DFT results

compound  symmetry  functional  electron effective mass [m_e]
HgCdSe2  I-42d  DFT-HSE06  0.05